## the reaction CoCl2* + SiI3* → CoCl* + SiClI3* on Co/Si-terminated CoSi2(110)
optB88-vdW//rev-vdW-DF2 results
remark: the same calculation in rev-vdW-DF2 missed its lab check; close to its periodic image, so may depend on the cell's size; only an estimate, as no saddle converged
barrier height from the separately adsorbed reactants: 1.00 eV

## Sb2Te3, struck Te lattice atom, tetradymite structure, 3-fold coordinated by Sb, 140-atom supercell at 0 K, r2SCAN+rVV10 lattice constants, recoil ~3° from [11-20] and 42° from a bond direction, impact parameter 0.2 Å with the Te atom 4.3 Å ahead
r2SCAN molecular dynamics results
peak displacement of the struck atom (6.91 eV recoil): 2.45 Å
peak displacement of the struck atom (7.57 eV recoil): 2.72 Å
peak displacement of the struck atom (8.29 eV recoil): 3.17 Å
peak displacement of the struck atom (9.95 eV recoil): 3.65 Å
peak displacement of the struck atom (11.9 eV recoil): 3.93 Å
peak displacement of the struck atom (13.1 eV recoil): 4.12 Å

## bare Cu(110), ordered monolayer of the phosphonic acid C8H19O3P (R-PO(OH)2 → RPO3H* + ½ H2, R = octyl), 4.46 molecules per nm², 2 per cell
r2SCAN+rVV10 on rev-vdW-DF2 geometries results
remark: this kind of calculation missed its lab check; such changes were mostly too negative; a thicker slab binds a little more weakly
work function shift relative to the uncoated surface: -0.43 eV

## gaseous MgCl(NiPr2), name: chloro(diisopropylamido)magnesium
ωB97M-V//ωB97X-D3(BJ) results
remark: not checked against measurements
vertical IE: 7.55 eV
AIE: 7.31 eV
adiabatic electron affinity EA_ad: 0.41 eV
negative-ion vertical detachment energy: 1.34 eV

## fluorinated (-111) facet of m-HfO2 (θ_F = 18.3 nm⁻²), surface F atom (bonded to 2 Hf; 3.1 Å below the adsorbate-free surface's top heavy atom) beside intact adsorbed TaCl5, adsorption density 0.76 nm⁻²
r2SCAN on r2SCAN+rVV10 geometries results
remark: the surface is metastable, as it has a lower form; partly dissociated, with a bond stretched by over 18%; a bond of the surface opens
ground-state Bader charge of F: -0.76 e
QTAIM charge of F in the presence of the core hole, including the hole's charge: -0.03 e

## (Sc, P) co-doped rutile TiO2 with 1 Sc and 1 P on Ti sites in 16 formula units, lowest arrangement found, stress-free, space group Fmmm, the ideal rutile cell's axes a ≤ b
DFT (LDA) results
remark: the same calculation in r2SCAN+rVV10 missed its lab check; functionals disagree on whether it's polar; undoped rutile TiO2 comes out much too soft
wavenumber of the soft transverse optical phonon polarised along a: 44 cm⁻¹
ω_soft (E ∥ b): 44 cm⁻¹
polar soft-mode frequency ω_SM along c: 48 cm⁻¹
soft-mode share of the a-axis lattice permittivity: 0.49
soft-mode fraction of the ionic dielectric tensor component ε_ion,bb: 0.49
soft-mode share of the c-axis lattice permittivity: 0.61

## clean GaP(001)-2×4 with mixed dimers, reaction Zn(C2H5)2(g) → ZnC2H5* + C2H5* (dissociative adsorption; ZnC2H5 goes to the P atom and C2H5 to the Ga atom) at the two atoms of one dimer (bare Ga and bare P), 2.36 nm² cell
RPBE//r2SCAN+rVV10 results
remark: not checked against measurements
E(pre-reaction complex) − E(surface) − E(gas-phase reactant): 0.29 eV
reaction energy relative to the separated reactants: -0.83 eV

## hydroxyl-terminated hexagonal La2O3(0001) with a surface OH density of 10.0 nm⁻², surface O atom (bonded to 5 La; 3.3 Å below the adsorbate-free surface's top heavy atom) beside reacted HCOOH (split into CHO2 (on La) and H (on O)), adsorption density 0.83 nm⁻²
HSE06 ΔSCF on r2SCAN+rVV10 geometries results
remark: its lab check passed, but had no case like this; one of several forms of this termination; the surface is metastable, as it has a lower form; the substrate's O line converged slowly; other products may be lower; a little less sure, as it converged slowly
oxygen 1s core-electron binding energy shift (ΔCEBE) from the same level in the substrate: -0.29 eV